{"compound": "ScInTe2", "space_group": "No. 166", "system": "(11-20)-oriented surface, 10.4 Å film", "method": "PBEsol", "average nearest-neighbor distance [Å]": 2.923, "slab thickness d between the centres of the outermost atoms [Å]": 8.492, "minimum atomic pair distance r_min [Å]": 2.773}
{"compound": "Co3Si", "space_group": "No. 59", "system": "(100)-oriented surface, 4.0 Å film", "method": "r2SCAN", "average nearest-neighbor distance [Å]": 2.396, "slab thickness d between the centres of the outermost atoms [Å]": 2.255, "minimum atomic pair distance r_min [Å]": 2.371}
{"compound": "Sr3Bi2", "space_group": "R-3c", "system": "(0001) surface, 10.8 Å film", "method": "HSE06", "average nearest-neighbor distance [Å]": 3.244, "slab thickness d between the centres of the outermost atoms [Å]": 6.863, "minimum atomic pair distance r_min [Å]": 3.177}
{"compound": "Ni2Se3", "space_group": "No. 167", "system": "(10-11)-oriented surface, 5.0 Å film", "method": "r2SCAN", "average nearest-neighbor distance [Å]": 2.284, "slab thickness d between the centres of the outermost atoms [Å]": 3.748, "minimum atomic pair distance r_min [Å]": 2.253}
{"compound": "LiZrRhPb", "space_group": "F-43m", "system": "(110) surface, 13.7 Å film", "method": "r2SCAN", "average nearest-neighbor distance [Å]": 2.704, "slab thickness d between the centres of the outermost atoms [Å]": 14.33, "minimum atomic pair distance r_min [Å]": 2.596}
{"compound": "RhCo4", "space_group": "No. 166", "system": "(10-11)-oriented surface, 6.6 Å film", "method": "r2SCAN", "average nearest-neighbor distance [Å]": 2.417, "slab thickness d between the centres of the outermost atoms [Å]": 5.820, "minimum atomic pair distance r_min [Å]": 2.372}
{"compound": "Ta4CN3", "space_group": "No. 187", "system": "(11-20)-oriented surface, 7.4 Å film", "method": "r2SCAN", "average nearest-neighbor distance [Å]": 2.129, "slab thickness d between the centres of the outermost atoms [Å]": 5.749, "minimum atomic pair distance r_min [Å]": 2.028}
{"compound": "PdPt2Sb2", "space_group": "No. 166", "system": "(10-11)-oriented surface, 10.3 Å film", "method": "r2SCAN", "average nearest-neighbor distance [Å]": 2.610, "slab thickness d between the centres of the outermost atoms [Å]": 9.256, "minimum atomic pair distance r_min [Å]": 2.561}